compound, symmetry, system, theory, remark, result, experiment
V6O13, Cm, -, r²SCAN+U, -, elastic shear modulus 72 GPa; modulus of elasticity 190 GPa, -
Ti4Rh3, R-3, "neutral vacancy on the Rh sublattice, μ_Rh at the Rh-rich limit", r²SCAN, -, defect formation energy 2.27 eV, -
PuNi3-type YIr3(10-10) slab, -, -, r²SCAN, -, γ_surf 2.16 J/m^2, -
ReSbO6, P2_1/m, -, r²SCAN+rVV10, -, B_0 82 GPa, -
Y4CoCu3, Pmm2, -, r²SCAN, the magnetic order is undecided, magnetic moment per atom 0.07 μ_B/atom, -
Ru7B3, P6_3mc, P at an interstitial site, r²SCAN, -, interstitial phosphorus binding energy -1.60 eV; V(host + one P atom) − V(host) 14.4 Å^3; change in total magnetic moment of the cell on adding one P atom 0.00 μB, -
Ta2Ni7, C2/m, -, r²SCAN, -, B_0 240 GPa, -
La2ScSi2, P4/mbm, -, "r²SCAN, from the Fermi surface", -, mean plasma energy ħω_p 2.37 eV, -
CuAlTeS, Cc, -, r²SCAN+rVV10, -, cell volume per atom 22.2 Å3/atom, -
In32BP31(100) slab, P-43m, -, r²SCAN+rVV10, -, γ_surf 1.08 J/m^2, -
Y2GaP(101) slab, Cmcm, -, r²SCAN, -, work function φ 3.54 eV, -
NbV2C, Cmcm, -, r²SCAN, -, cell volume per atom 11.8 Å3/atom, -
ordered In1.5Ga0.5O3, Ia-3, -, DD-RSH-CAM with spin-orbit coupling, -, calculated E_g 3.81 eV, -
rhombohedral perovskite LaGaO3, -, -, G0W0 from r²SCAN, -, "calculated E_g,dir − E_g (G0W0, no excitonic effects) 0.11 eV", -
MnVO4, Cmcm, -, r²SCAN+U, -, magnetic moment per atom 0.00 μ_B/atom, -
cristobalite-like GeSe2, I-42d, -, G0W0 from r²SCAN, -, calculated G0W0 band gap 2.77 eV, GeSe2 (amorphous): optical gap 2.2 eV (optical absorption)
CaNiBN, P4/nmm, -, GGA-PBEsol, -, B_0 141 GPa, -
V3B2, P4/mbm, -, LDA, -, mass density 6.18 g/cm3; energy relative to competing phases -47 meV per atom; Fermi-level density of states 0.33 per eV per atom, density 5.83 g/cm³ (X-ray)
ZnInAlTe4(110) slab, I-4, -, r²SCAN+rVV10, may be polar, γ_surf 0.57 J/m^2, -
cubic ScB12, -, -, GGA-PBEsol, -, elastic shear modulus 192 GPa; modulus of elasticity 447 GPa, -
NbNi2Ir, Cmcm, -, r²SCAN, -, E_f -0.44 eV atom⁻¹, -
Tl2WO4(01-12) slab, P-3m1, -, r²SCAN, -, γ_surf 0.18 J/m^2, -
K30NaCuF32, Pm-3m, spin polarisation off, PBE0, -, E_f -2.74 eV atom⁻¹, -
Pb2Se5, P1, (-111) surface, r²SCAN+rVV10, perhaps lowered by a distortion, γ_surf 0.34 J/m^2, -